Calculated properties

With r2SCAN, we obtain for diffusion of the pair of substitutional S and a vacancy on Al sites along the Σ5 (310)[001] symmetric tilt grain boundary in L12 Al3Sc (remark: not checked against measurements) a migration barrier along [001] of 1.63 eV, a migration barrier along [1-30] of 2.28 eV, a migration barrier along the easiest direction, referenced to bulk of 0.23 eV and a migration barrier in the easiest direction minus the bulk's, plus the segregation energy of -2.29 eV.

With HSE06 on r2SCAN geometries, we obtain for vacancy-mediated molybdenum diffusion in hexagonal ZrB2 (zirconium diboride) (P6/mmm, #191) (replacing zirconium, with a zirconium-site vacancy as its partner) (remark: not checked against measurements; a hybrid on so coarse a k-mesh is unreliable in a metal; activation energies built on it missed their lab check) a migration barrier within the (001) plane of 6.42 eV and a highest saddle-point energy for solute jumps, relative to the most stable solute–vacancy pair of 6.42 eV.

With r2SCAN, we obtain for Cu migration by the interstitial mechanism in CaF2 (Fm-3m) (path: the lowest for long-range travel, charge +1) (remark: not checked against measurements) a migration energy ΔEm of 1.44 eV, a migration volume ΔVm = ∂Em/∂P of 14.0 Å³, a biaxial strain sensitivity of the activation energy for migration, (001) plane, tension positive, signed minimum over orientations of -122 meV/%, a strain derivative of the migration barrier for biaxial strain in the (001) plane (tensile positive), maximum over orientations of -92 meV/%, a lower limit over orientations of the slope of hopping barrier versus tensile strain, uniaxial loading along [110] of -111 meV/% and a largest (most positive) strain coefficient of the migration energy among orientations, under uniaxial tension along [110] of 62 meV/%.

Calculations on a silicon interstitial in orthorhombic RhSi (rhodium silicide) (Pnma, #62) with PBEsol (remark: the same calculation in r2SCAN missed its lab check on diffusion in compounds) yield a migration energy along the b axis of 0.39 eV, an activation energy for diffusion along b (formation + migration), stoichiometric crystal at 300 °C of 3.46 eV, an activation energy for migration along [001] of 0.39 eV and a Q∥c (formation plus migration), stoichiometric crystal at 300 °C of 3.46 eV.

Calculations on diffusion of the O vacancy along the (01-12) twin boundary in corundum Al2O3 (charge state q = +2) with DD-PBE0 (remark: not checked against measurements; no finite-size charge correction) yield a migration barrier along [2-1-10] of 1.24 eV, a migration barrier along [01-1-1] of 1.12 eV and a migration barrier along the easiest direction, referenced to bulk of -0.78 eV.

With HSE06, we obtain for diffusion of interstitial titanium in polar orthorhombic hafnium oxide (Pca21, #29) (path: the lowest for long-range travel along one line, charge +2) (remark: depends on the cell's size; a change of spin could lower the barrier; not checked against measurements) a migration energy ΔEm of 2.99 eV and a migration volume ΔVm = ∂Em/∂P of -1.8 Å³.

With PBEsol, we obtain for the Si vacancy on Si-terminated C40 NbSi2(10-11) (ideal cut) (remark: the same calculation in r2SCAN missed its lab check on pure metals' adatoms; its lowest form is 2 × Si vacancy plus Si adatom; a lower path may exist; may depend on the cell's size; may not be converged with the cell's size; uses lower magnetic states in which it wasn't relaxed; another, rearranged cut of this plane is lower; this ideal face wouldn't be stable in equilibrium) a migration barrier along [010] of 0.86 eV, a transition-state energy above the lowest-lying metastable state on the migration path along [010] of 0.39 eV, a migration energy barrier transverse to [010] of 1.83 eV and an energy barrier for migration transverse to [010] from the lowest metastable minimum on the path of 1.36 eV.

Calculations on diffusion of interstitial titanium in tetragonal W2N (ditungsten nitride) (I41/amd, #141) with optB86b-vdW on r2SCAN geometries (remark: not checked against measurements; the host's order may not be its lowest; a lower, disordered structure isn't counted) yield a migration energy along [100] of 1.34 eV, an activation energy for migration in three dimensions of 1.61 eV and a transition-state solution energy of Ti, highest saddle, vs. elemental bulk Ti of 6.34 eV.

With r2SCAN, we obtain for Cu migration by the vacancy mechanism in Nb2N (P-31m) (on Nb's site, paired with a vacancy of Nb) (remark: not checked against measurements; activation energies built on it missed their lab check) a migration barrier within the (001) plane of 2.80 eV, an upper bound on the migration barrier for three-dimensional diffusion of 3.15 eV and a highest saddle-point energy for solute jumps, relative to the most stable solute–vacancy pair of 2.80 eV.

With HSE06, we obtain for diffusion of interstitial phosphorus in zinc blende Si0.5Ge0.5 (an ordered alloy, path: the lowest for long-range travel, charge +1) (remark: not checked against measurements) a migration energy ΔEm of 0.48 eV.

With PBEsol, we obtain for Mg migration by the interstitial mechanism in anatase TiO2 (I41/amd) (path: the lowest for long-range travel, charge +2) (remark: not checked against measurements) a migration energy ΔEm of 0.58 eV, a migration volume ΔVm = ∂Em/∂P of 2.3 Å³, a rate of change of the diffusion barrier with equibiaxial tensile strain in the (001) plane of 70 meV/%, a lower limit over orientations of the slope of hopping barrier versus tensile strain, uniaxial loading along [100] of -58 meV/% and a largest (most positive) strain coefficient of the migration energy among orientations, under uniaxial tension along [100] of 116 meV/%.

Calculations on diffusion of interstitial silver in cubic CoSi2 (cobalt disilicide) (Fm-3m, #225) with r2SCAN (remark: not checked against measurements; a lower path may be missing) yield an activation energy for migration in three dimensions of 3.01 eV, a transition-state solution energy of Ag, highest saddle, vs. elemental bulk Ag of 5.38 eV and an interstitial migration energy Em along a path that never takes a substitutional site of 3.53 eV.

With r2SCAN, we obtain for diffusion of the Si self-interstitial along the coincidence interface of tetragonal MoSi2(110) with bcc Ta(110) (3:7 surface unit cells, twist angle 24.7°, in-plane strain in Ta of 1.4% and -3.1%) (remark: this method missed its lab check; an idealized interface) a migration barrier along [-111] of 1.06 eV, an Em (in-plane, ⊥ [-111]) of 1.06 eV, a migration barrier along the easiest direction, referenced to bulk of 0.64 eV and a migration barrier in the easiest direction minus the bulk's, plus the segregation energy of -3.23 eV.

Calculations on diffusion of the Si self-interstitial along the coincidence interface of C54 TiSi2(001) with bcc Ta(110) (matched at 6:15 surface cells, rotated by 10.7°, Ta strained by 1.6% and 0.2%, with a the shortest axis and c the longest) with PBEsol (remark: the same calculation in r2SCAN missed its lab check; an idealized interface; metastable, as the host can rebuild around the defect; may depend on the cell's width) yield a migration barrier along [110] of 1.15 eV, an Em (in-plane, ⊥ [110]) of 1.15 eV, a migration barrier along the easiest direction, referenced to bulk of 1.06 eV and a migration barrier in the easiest direction minus the bulk's, plus the segregation energy of -0.84 eV.

With optB86b-vdW on r2SCAN geometries, we obtain for diffusion of interstitial copper in tetragonal Ta4N3 (tantalum nitride) (I4/mmm, #139) (chemically ordered alloy) (remark: not checked against measurements; a lower path may be missing) a migration barrier within the (001) plane of 4.26 eV, an upper bound on the migration barrier for three-dimensional diffusion of 4.61 eV and a transition-state solution energy of Cu, highest saddle, vs. elemental bulk Cu of 7.44 eV.

With RPBE, we obtain for an Ir vacancy in the (331) surface of fcc Ir (unreconstructed surface) (remark: the same calculation in r2SCAN missed its lab check on pure metals' adatoms) a migration barrier along [-110] of 1.76 eV, an overall activation energy of [-110]-direction diffusion (formation and migration combined) of 2.48 eV, a migration energy barrier transverse to [-110] of 2.01 eV and an E_f + Em for diffusion perpendicular to [-110] of 2.73 eV.